Simulation summary

1. GaZnLa3 (No. 69): r2SCAN volume per atom 28.4 Å3/atom
2. La3SbSe6 (Cmc21): r²SCAN+rVV10 volume per atom 30.2 Å3/atom
3. AuCsS (No. 63): r²SCAN+rVV10 volume per atom 32.2 Å3/atom
4. Y3La5As8 (No. 166): r²SCAN+rVV10 volume per atom 27.5 Å3/atom
5. Mg2CrRh5B2 (P4/mbm): r2SCAN volume per atom 12.8 Å3/atom
6. Th4BiTe3 (No. 123): r²SCAN+rVV10 volume per atom 28.8 Å3/atom
7. CdTlSbCl6 (No. 149): r²SCAN+rVV10 volume per atom 30.5 Å3/atom
8. C14H17N3O3 (No. 2): r²SCAN+rVV10 volume per atom 8.3 Å3/atom
9. PaSr2Cs3Se6 (No. 12): r²SCAN+rVV10 volume per atom 35.0 Å3/atom
10. BeSrGeO4 (No. 82): r2SCAN volume per atom 13.2 Å3/atom
11. TaCo2Ni (I-4m2): r2SCAN volume per atom 12.1 Å3/atom
12. SnCd2GeAs4 (No. 121): r²SCAN+rVV10 volume per atom 26.4 Å3/atom